Computed values

Calculations on Sc₁₀O₆Se₉ [C2/m] with HSE yield a calculated least direct gap of 2.13 eV.